transition state of the gas-phase protolysis Ir(MeCp)(chd) + HBr → Ir(chd)Br + MeCpH, singlet path; MeCpH: 1-methylcyclopentadiene, chd: 1,3-cyclohexadiene
functional: ωB97X-D3(BJ)
H-C distance (forming bond): 1.16 Å
H–C Mayer bond order (forming bond): 0.75

the reactant complex of the gas-phase protolysis Ta(CH3)3Cl2 + CH3SH → Ta(CH3S)(CH3)2Cl2 + CH4, singlet
functional: ωB97X-D3(BJ)
H–C separation for the bond created by the reaction: 2.71 Å
Mayer bond order (MBO) of the H–C bond created during the reaction: 0.00

transition state for conversion of Sn(CH3O)(CH3)3 and CH3OH into Sn(CH3O)2(CH3)2 and CH4 by homogeneous vapor-phase protonolysis, singlet path
functional: ωB97X-D3(BJ)
H-C distance (forming bond): 1.50 Å
H–C Mayer bond order (forming bond): 0.42

gas-phase protolysis NiCp(NO) + CH3OH → Ni(CH3O)(NO) + CpH
functional: ωB97X-D3(BJ)
distance between the newly bonded H and C atoms in the second product: 1.11 Å
Mayer bond index for the H-C bond formed in the second product: 0.92

transition state for conversion of AlH(CH3)(NH2) and NH3 into AlH(NH2)2 and CH4 by homogeneous vapor-phase protonolysis, singlet path
functional: ωB97X-D3(BJ)
H-C distance (forming bond): 1.43 Å
H–C Mayer bond order (forming bond): 0.42

the transition state of the gas-phase protolysis AlH(CH3)Cl + H2 → AlH2Cl + CH4, singlet path
functional: ωB97X-D3(BJ)
H-C distance (forming bond): 1.48 Å
H–C Mayer bond order (forming bond): 0.29

product complex of the gas-phase protolysis NiCp(NO) + HCOOH → Ni(HCOO)(NO) + CpH, singlet
functional: ωB97X-D3(BJ)
remark: spin-contaminated
H–C separation for the bond created by the reaction: 1.10 Å
Mayer bond order (MBO) of the H–C bond created during the reaction: 0.90

transition state of the gas-phase protolysis Ti(CH3)2Cp2 + HCl → Ti(CH3)2CpCl + CpH, singlet path
functional: ωB97X-D3(BJ)
H-C distance (forming bond): 1.20 Å
H–C Mayer bond order (forming bond): 0.62

transition state of the gas-phase protolysis Ni(CH2CHCH2)Cp + CH3CH2OH → Ni(CH3CH2O)Cp + CH3CHCH2, singlet path
functional: ωB97X-D3(BJ)
remark: spin-contaminated
H-C distance (forming bond): 1.36 Å
H–C Mayer bond order (forming bond): 0.56

the transition state of the gas-phase protolysis Rh(EtCp)(chd) + N2H4 → Rh(NH2NH)(chd) + EtCpH, singlet path; EtCpH: 1-ethylcyclopentadiene, chd: 1,3-cyclohexadiene
functional: ωB97X-D3(BJ)
H-C distance (forming bond): 1.21 Å
H–C Mayer bond order (forming bond): 0.68